At the BEEF-vdW level, Sn substituting for Bi in LuBi2O4At (P4/mmm) (1 in 8) shows a calculated largest energy gap near the Fermi level of 0.681 eV and a calculated E$_{LUMO}$ − E$_{HOMO}$ of 0.000 eV.
At the MACE-MPA-0 (machine-learned potential) level, Si-site Mn (Mn$_{Si}$) in Ir$_{2}$Si (#62) (1 of 8 replaced) shows a substitutional energy of 1.28 eV.
According to GGA-PBEsol, Si-site Sn (Sn$_{Si}$) in Pt$_{5}$Ba$_{2}$Si (#107) (1 of 4 replaced) has a DOS within ~0.4 eV of E$_{F}$ of 0.377 states/eV per atom.
According to GGA-PBEsol, WTa$_{2}$O$_{6}$(001) surface (#136) (8.5 Å slab) has a surface formation energy of 1.97 J/m2.